{"compound": "monoclinic In4As2NSb", "space_group": "Pm", "method": "LDA", "remark": "doubtful: the cell and its end members may not have kept one structure", "energy of mixing from In4As3Sb and In4N3Sb in the Pmm2 structure [meV/atom]": 68.86}